1. diamond cubic Si (Fd-3m), Ge on Si's site next to a vacancy of Si, charge +1, spin 1/2, about Cs symmetry, nucleus: Si with 3 Si at 2.34 Å, with the most spin: PBEsol on HSE06 geometries (remark: sensitive to the k-mesh; rough, as it's sensitive to the k-mesh; the isotropic part lacks core polarization) isotropic ²⁹Si hyperfine parameter A_iso -273 MHz, ²⁹Si anisotropic hyperfine parameter b (with A∥ = a + 2b) -41.0 MHz